First-principles data

formula, space group, case, experimental value, method, remark, result
LaScAsTe, R3m, -, -, PET-OMat-S (machine-learned potential), -, lowest ω_opt(Γ) (< 0 if imaginary) 100.2 cm-1
AgSc2AsSe2, I-4m2, -, -, BEEF-vdW, without LO-TO splitting, top zone-centre optical mode 264 cm-1
Pt2TiS2Se4, P3m1, at 4 GPa, -, HSE06+D3(BJ), -, electronic density of states near the Fermi level (within about 0.2 eV) 0.151 states/eV per atom
1T-vanadium disulfide, P-3m1, -, -, r²SCAN, -, magnetic moment 0.3 Bohr magnetons per atom
TbFCl2, C2/c, -, -, HSE, -, maximum atom-resolved spin moment 5.892 μB
CuTi5, P4/mmm, -, -, r²SCAN, -, average volume per atom 16 Å3/atom
Ga2AgCuS2Se2, P1, -, -, GGA-PBEsol, -, "directional harmonic mean hole mass ⟨1/m_h*⟩⁻¹ 0.215 m0; Hill shear modulus 26.52 GPa; aggregate Young's modulus Y (VRH) 70.84 GPa; Hill-averaged Poisson ratio 0.336; speed of sound (longitudinal, polycrystalline) 4.524 km s⁻¹"
Y4GaN5, C2/m, -, -, HISS, -, computed band-gap energy 2.1 eV
CuSc2Mg2, I4/mmm, -1.5% uniaxial strain along [100], -, OFR2, -, computed band-gap energy 0.0 eV
AlGa2SbAs2, C222, -, -, AM05, -, ΔE_f 0.0 eV per atom
ordered Mg1.5Zn0.5Cu, Cmmm, -, -, PET-OMat-S (machine-learned potential), without LO-TO splitting, top zone-centre optical mode 274 cm-1
thortveitite-type calcium pyroarsenate, -, -, -, r²SCAN, -, lowest ω_opt(Γ) (< 0 if imaginary) -59.21 cm-1; ε_∞ (isotropic average) 2.888; long-wavelength index of refraction (isotropic average) 1.699
SnCuY3S7, P6_3, -, -, HSE12s, -, computed band-gap energy 2.6 eV
BaCa2F6, Immm, -, -, r²SCAN, -, computed lowest direct bandgap 7.617 eV
FeNi3Al4, P4/mmm, -1.2% biaxial strain in the (100) plane, -, EAM (force field), without LO-TO splitting, top zone-centre optical mode 285 cm-1
Mo3CrZrTi, R3m, -, -, r²SCAN, -, calculated density 7.942 g/cc; mean nearest-neighbour distance 2.722 Å; unit-cell edge length a 5.268 Å; lattice parameter c 12.50 Å; average Ti-site bond length (16 nearest neighbors) 3.090 Å
NiIrW2, Pmm2, -, -, GGA-PBEsol, -, electronic density of states near the Fermi level (within about 0.2 eV) 0.639 states/eV per atom; ⟨v_F⟩ 4.328 10⁵ m/s
Mg4CsPAs2, P4/mmm, -, -, HSE, -, computed lowest direct bandgap 1.998 eV; directional harmonic mean hole mass ⟨1/m_h*⟩⁻¹ 0.949 m0; Hill shear modulus 19.74 GPa; aggregate Young's modulus Y (VRH) 48.44 GPa; elastic stiffness c11 84.95 GPa; elastic stiffness c12 14.53 GPa
GaLaSe2, R-3m, -, -, HSE, -, computed band-gap energy 1.6 eV
Pb2SnBr6, R-3m, at 3 GPa, -, rVV10, without LO-TO splitting, top zone-centre optical mode 171 cm-1
HgMgSi2Sb4, I-4, -, -, DFT-LDA, -, average volume per atom 29 Å3/atom
CrMoWC3, P-6, -, -, GGA-PBEsol, -, electronic density of states near the Fermi level (within about 0.2 eV) 0.234 states/eV per atom; Hill shear modulus 261.8 GPa; aggregate Young's modulus Y (VRH) 636.8 GPa; elastic stiffness c11 655.6 GPa; elastic stiffness c12 224.2 GPa; elastic stiffness c13 181.2 GPa
Cs3FrBr4, Cmmm, -, -, GGA-PBEsol, -, CBM effective mass 0.35 m0
PdSrO3, C2/m, +2% biaxial strain in the (010) plane, -, r²SCAN, -, lowest ω_opt(Γ) (< 0 if imaginary) 42.45 cm-1; ε_∞ (isotropic average) 5.515; long-wavelength index of refraction (isotropic average) 2.348
GaSc2YN4, R3m, -, -, r²SCAN, -, directional harmonic mean hole mass ⟨1/m_h*⟩⁻¹ 0.668 m0
PdMoTi4, P4/mmm, -, -, DFT-LDA, -, electronic density of states near the Fermi level (within about 0.2 eV) 1.284 states/eV per atom
LiCsSe, P4/nmm, -, -, DFT-LDA, -, lowest ω_opt(Γ) (< 0 if imaginary) 58.25 cm-1
SnAl2Se, I-42d, -, -, M08-SO, -, computed band-gap energy 3.3 eV
HfGe2 (hafnium digermanide), Cmcm, "+2% uniaxial strain along [001], other dimensions held", "unstrained HfGe2 (Cmcm): band gap = 0 eV (a metal, no gap)", HSE03+SOC, -, computed band-gap energy 0.0 eV
Y2ScSi6, P6/mmm, -, -, GGA-PBEsol, -, average volume per atom 18 Å3/atom
MnCoIrSn, Pmmm, -, -, GGA-PBEsol, -, ΔE_f 0.0 eV per atom
AlWB4, P6/mmm, -, -, HSE12s, -, bulk elastic modulus 259 GPa